Calculated properties

Compound; Space group; Case; Method; Remark; Result
CaAl2Si2-type Cd2BaAs2; -; Cd-site Mn; r2SCAN+rVV10 with HSE06 band edges; -; unpaired electrons (charge 0) 5
monoclinic WCaSr2O6; -; W-site Nb; r2SCAN with HSE06 band edges; -; "unpaired electrons (charge +1) 0.00; unpaired electrons (charge 0) 1; unpaired electrons (charge -1) 0.00"
monoclinic Sc4SeS5; C2/m; Sc-site Mg, Wyckoff 4i, at 0.49 0 0.73 in direct coordinates; r2SCAN with HSE06 band edges; further charges may be stable; "unpaired electrons (charge 0) 1; unpaired electrons (charge -1) 0.00"
monoclinic NaYPO4F; C2/m; antisite Na on the Y sublattice; r2SCAN with HSE06 band edges; further charges may be stable; "unpaired electrons (charge -1) 1; unpaired electrons (charge -2) 0.00"